Calculated properties

r2SCAN (VASP, relaxed) run on P hopping along Si³⁺-O-Si⁴⁺ at a Si(110)/SiO2 interface, model A (across 19: Si-O-Si 143°) at +4.4% strain finished: total-energy change for the migration step = 0.0757 eV, migration energy = 1.07 eV